Simulation summary

IrPt2Ni2Si4 in P3m1 by GGA-PBEsol -> theoretical band gap 0.0 eV